Calculated properties

Be(NH2)2 (space group Ibam) was studied in r2SCAN+D3, where its net moment equals 0.00 μB per atom.
Within r²SCAN, ZrTi2S6 (space group C2/m) is found to have a net moment of 0.00 μB per atom.
Within r²SCAN, CsPbClF<sub>2</sub> (space group P4mm) is found to have a net moment of 0.00 μB per atom.
PtP2 (space group Pnnm) was studied in r²SCAN, where its net moment equals 0.00 μB per atom.
Within r2SCAN+rVV10, lithium niobite (LiNbO<sub>2</sub>) is found to have a net moment of 0.00 μB per atom.
Within r²SCAN, Cr<sub>4</sub>AlGeC<sub>2</sub> (space group P-6m2) is found to have a net moment of 0.00 μB per atom.
BiScO2Br2 (space group Pmma) was studied in r2SCAN+rVV10, where its net moment equals 0.00 μB per atom.
Within HSE, Be<sub>4</sub>P<sub>2</sub>Te (space group I-4m2) is found to have a net moment of 0.00 μB per atom.